(11-20)-oriented C3CrMoW surface (P3m1, #156), 5.7 Å film | DFT-PBEsol | electron work function: 4.47 eV
(101)-oriented NbSn2 surface (I4/mcm, #140), 8.6 Å film | DFT (LDA) | electron work function: 4.55 eV
CrAl4, (101) film, about 12 Å thick ({215} on the underlying tetragonal axes) | DFT-r2SCAN (remark: doubtful) | electron work function: 4.22 eV
(110)-oriented AgInSn3 surface (C2/m, #12), 12.7 Å film | OFR2 | electron work function: 4.11 eV
(101)-oriented N2SbU2 surface (I4/mmm, #139), 7.3 Å film | DFT-PBEsol | electron work function: 2.37 eV
Ge3C, (11-20) film, about 7 Å thick ({110} on the underlying cubic axes) | DFT-PBEsol | electron work function: 4.49 eV
(110)-oriented AuS4V2 surface (Imm2, #44), 15.3 Å film | rMS-RPBEl | electron work function: 4.73 eV
IrMgZn, film with its surfaces parallel to the (110) planes, about 9 Å thick, with Cd for the outermost Mg | DFT-PBEsol | electron work function: 4.67 eV